1. C54 Si2Ti, neutral vacant Ti site (VTi), supercell of 36 atoms: DFT (PBEsol) D(E) averaged from about 0.4 eV below to about 0.4 eV above EF 0.414 states/eV per atom